{"formula": "SnGeSe2S2", "sg": "P2/m", "xc": "PBE+D3(BJ)", "mixing enthalpy with respect to P2/m SnGeSe4 and P2/m SnGeS4 [meV per atom]": -0.126}